Calculated properties

Al6 O12 S1 Sr4 [#217] / DFT-r2SCAN / formation energy: -3.24 eV per atom
Mo1 N2 Ti1 [#123] / DFT-r2SCAN / formation energy: -1.05 eV per atom
Mg2C3 [C2/m] / DFT-r2SCAN / formation energy: 0.11 eV per atom [observed: Mg2C3 (Pnnm): formation enthalpy 79.5 kJ/mol (298 K)]
Lu1 Mo1 O4 [#15] / r2SCAN+U / formation energy: -2.88 eV per atom
Fe2NiB [I-4] / DFT-r2SCAN / formation energy: -0.16 eV per atom
V2RuPt [Cmmm] / DFT-PBEsol / formation energy: -0.41 eV per atom
Al2 Ca1 Ge2 [#164] / DFT-r2SCAN / formation energy: -0.48 eV per atom
Co3 Ga2 V3 [#160] / DFT-r2SCAN / formation energy: -0.24 eV per atom
hexagonal rubidium hexafluoromanganate(IV) / r2SCAN+U / formation energy: -2.94 eV per atom
cadmium silicon phosphide [#122] / r2SCAN+rVV10 / formation energy: -0.28 eV per atom [observed: formation enthalpy -108.8 kJ/mol]
NaSn4S8 [C2/m] / r2SCAN+rVV10 / formation energy: -0.61 eV per atom
C1 Pb1 Ti3 [#63] / DFT-r2SCAN / formation energy: -0.58 eV per atom